compound; symmetry; system; theory; remark; adsorption height of O relative to the highest film atom [Å]; smallest O adatom–Si nearest-neighbour separation [Å]
TiSi2; Fddd; free-standing 1.24 nm thick (111) film, with a the shortest axis and c the longest, 20 atomic layers, both faces Si-terminated and cut 0.28 Å above the next Si layer, with 4.4 O atoms/nm² adsorbed in an ordered layer on the top face; r²SCAN; partly reconstructed from the ideal cut; 1.06; 1.68